Calculated properties

formula & space group & functional & remark & result \\
\hline
film of Hf$_{5}$Si$_{3}$ (10$\bar{1}$0) on hexagonal gallium nitride (11$\bar{2}$0) & - & r²SCAN+rVV10 & - & shortest distance across the interface 2.09 Å; interface dipole Δ -0.681 eV \\
TcCoGa & I4mm & DFT-r2SCAN & - & volume per atom 12.7 Å3/atom \\
hafnium nitride (100) on a K$_{2}$HgO$_{2}$ (001) substrate & - & r²SCAN+rVV10 with HSE06 band edges & this method failed a lab check: a barrier's change between two metals on one substrate & barrier height Φ$_{Bn}$ 1.70 eV; barrier height Φ$_{Bp}$ 1.58 eV \\
R-3c NaNO3(11-20) on R-3m NaLuS2(10-14) & - & r²SCAN+rVV10 & - & ideal work of separation 0.572 J/m2; shortest distance across the interface 2.35 Å; interface dipole Δ -0.632 eV \\
MgS$_{0.4375}$Se$_{0.4375}$Te$_{0.125}$/Hg$_{0.5625}$Zn$_{0.4375}$S$_{0.1875}$Se$_{0.625}$Te$_{0.1875}$, coherently strained to (001)-oriented InP & - & HSE06+SOC & - & CBO (Hg$_{0.5625}$Zn$_{0.4375}$S$_{0.1875}$Se$_{0.625}$Te$_{0.1875}$ − MgS$_{0.4375}$Se$_{0.4375}$Te$_{0.125}$) -1.65 eV; VBO (MgS$_{0.4375}$Se$_{0.4375}$Te$_{0.125}$ − Hg$_{0.5625}$Zn$_{0.4375}$S$_{0.1875}$Se$_{0.625}$Te$_{0.1875}$) -0.917 eV; calculated band gap of MgS$_{0.4375}$Se$_{0.4375}$Te$_{0.125}$ 3.21 eV; calculated band gap of Hg$_{0.5625}$Zn$_{0.4375}$S$_{0.1875}$Se$_{0.625}$Te$_{0.1875}$ 0.644 eV \\
antimony trisulfide (100)/copper tantalum selenide (110) interface & - & r²SCAN+rVV10 with HSE06 band edges & - & VBO (Sb$_{2}$S$_{3}$ − Cu$_{3}$TaSe$_{4}$) -1.04 eV; CBO (Sb$_{2}$S$_{3}$ − Cu$_{3}$TaSe$_{4}$) -1.65 eV \\
AlBiCdTe(11$\bar{2}$0) surface & R3m & DFT-r2SCAN & - & ionisation energy 4.95 eV \\
film of Bi$_{4}$Se$_{3}$ (0001) on cubic lanthanum aluminate (110) & - & r²SCAN+rVV10 & this method failed a lab check: work of separation & ideal work of separation 0.401 J/m2 \\
SrP (10$\bar{1}$0)/indium phosphide (110) interface & - & r²SCAN+rVV10 with HSE06 band edges & - & VBO (SrP − InP) 0.324 eV; CBO (SrP − InP) 0.0780 eV \\
zinc pyrovanadate (021)/copper gallium sulfide (110) interface & - & r²SCAN+rVV10 with HSE06 band edges & - & VBO (Zn$_{2}$V$_{2}$O$_{7}$ − CuGaS$_{2}$) -2.53 eV; CBO (Zn$_{2}$V$_{2}$O$_{7}$ − CuGaS$_{2}$) -1.26 eV \\
VIr$_{3}$ (111) on a tristrontium silicate (110) substrate & - & r²SCAN+rVV10 with HSE06 band edges & this method failed a lab check: a barrier's change between two metals on one substrate & barrier height Φ$_{Bn}$ 3.43 eV; barrier height Φ$_{Bp}$ 2.19 eV \\
film of Nb$_{3}$B$_{4}$ (101) on indium oxide (110) & - & r²SCAN+rVV10 & this method failed a lab check: work of separation & ideal work of separation 2.92 J/m2 \\
gallium arsenide/Al$_{0.875}$Ga$_{0.125}$As$_{0.9375}$Sb$_{0.0625}$, coherently strained to (001)-oriented GaAs & - & HSE06+SOC & - & CBO (Al$_{0.875}$Ga$_{0.125}$As$_{0.9375}$Sb$_{0.0625}$ − GaAs) 0.125 eV; VBO (GaAs − Al$_{0.875}$Ga$_{0.125}$As$_{0.9375}$Sb$_{0.0625}$) 0.348 eV; calculated band gap of GaAs 1.30 eV; calculated band gap of Al$_{0.875}$Ga$_{0.125}$As$_{0.9375}$Sb$_{0.0625}$ 1.78 eV \\
tetragonal Gd$_{2}$Mo$_{3}$O$_{12}$ & - & DFT-r2SCAN & - & ΔE$_{f}$ -2.69 eV atom⁻¹ \\
gold (100) on an iridium triarsenide (100) substrate & - & r²SCAN+rVV10 with HSE06 band edges & this method failed a lab check: a barrier's change between two metals on one substrate & barrier height Φ$_{Bn}$ 1.12 eV; barrier height Φ$_{Bp}$ -0.389 eV \\
germanium monohydride/indium monoselenide heterobilayer & - & HSE06 with r²SCAN's spin-orbit shift & - & calculated band gap of InSe 2.39 eV; calculated band gap of GeH 1.95 eV \\